r²SCAN run on orthorhombic Mg2LiB4 (Immm) finished: formation energy per atom = -0.03 eV atom⁻¹
r2SCAN, from the optical spectrum run on CaCu5-type YCu5 (P6/mmm) finished: ħω_p (Drude) = 6.05 eV
HSE06 run on orthorhombic LiHF2 (lithium hydrogen difluoride) (Pmn21) finished: net spin moment = 0.00 Bohr magnetons per atom
r2SCAN, from the optical spectrum run on BaGa3Ge (I4mm) finished: ħω_p (Drude) = 4.66 eV
r²SCAN run on trigonal NiS2 (nickel disulphide) (P-3m1) finished: ρ_calc = 3.75 g/cm^3, atomization energy per atom = 3.84 eV atom⁻¹ [measured: NiS2 (Pa-3): density 4.435 g/cm³ (300 K)]
a calculation of effective masses (r2SCAN on HSE06's structure, without spin-orbit coupling) run on Ac4O5Te (P-3m1) finished: smallest principal effective mass of holes = 0.65 m₀, energy separation between the highest and second-highest valence bands at the VBM k-point = 0.00 eV, closest approach in energy of the next band to the lowest conduction band in the vicinity of the CBM = 1.04 eV, minimum VB1–VB2 splitting over states near the VBM = 0.00 eV
r²SCAN run on hexagonal In3Li (P63/mmc) finished: ρ_calc = 6.28 g/cm^3, signed distance to the hull of all other phases (positive above) = 18 meV/atom, atomization energy per atom = 2.37 eV atom⁻¹, density of states at the Fermi level = 0.40 per eV per atom
r²SCAN run on orthorhombic Ba2TeO4 (Fmm2) finished: highest hole effective mass in any crystal direction = 8.24 m₀, hole DOS mass = 5.14 m₀, energy separation between the highest and second-highest valence bands at the VBM k-point = 1.24 eV, minimum VB1–VB2 splitting over states near the VBM = 1.17 eV